First-principles data

The (103) surface of Mg3CuAu4 [P4/mmm] was studied in r2SCAN, where its γ_surf equals 1.01 J m⁻².

CdSnSb2 [I-42d] was studied in r2SCAN+rVV10, for its lowest face, where its E_surf equals 0.56 J m⁻² and its surface ionization energy equals 4.80 eV.

Within r2SCAN, ZrAl4C4 [P-3m1] is found to have a B_0 of 185 GPa.

Zr₇O₈N₄ [P1] was studied in HSE06, where its calculated energy gap equals 4.10 eV.

BaSrO2 [R-3m] was studied in HSE06, where its calculated minimum direct band gap equals 4.00 eV.

The (111) facet of barium palladium germanide (BaPdGe) [P2₁3] was studied in r2SCAN, where its adsorption energy of intact H₂ (r²SCAN) equals -0.13 eV.

Sc₄SiTe₃ [P2/c] was studied in r2SCAN+rVV10, where its net magnetization equals 0.00 μ_B/atom.

Within HSE06, barium tin phosphide (BaSn₂P₂) [R-3m] is found to have a calculated minimum direct band gap of 0.92 eV and a calculated E_g (with SOC) of 0.67 eV.

Within r2SCAN, the (010) facet of bismuth indium oxide (BiInO₄) [Cmmm] is found to have an E_vac − E_VBM of 7.80 eV.

rubidium silver zirconium sulfide (RbAgZrS₃) [Cmc2₁] was studied in r2SCAN, where its calculated density equals 4.24 g cm⁻³, its energy relative to the most stable decomposition products equals 31 meV atom⁻¹ and its cohesive energy of the solid equals 4.38 eV atom⁻¹.

intermetallic MnPt₃ [I4/mmm] was studied in r2SCAN, where its calculated density equals 17.69 g cm⁻³, its energy relative to the most stable decomposition products equals 78 meV atom⁻¹, its cohesive energy of the solid equals 5.50 eV atom⁻¹ and its Fermi-level density of states equals 1.07 per eV per atom.

A silicon atom occupying a copper lattice site in copper mercury indium sulfide (Cu₂HgIn₂S₅) [Cm] was studied in a hydrogen-like model (on r2SCAN's band mass) (remark: a hydrogen-like estimate), where its donor level below the CBM equals 0.01 eV.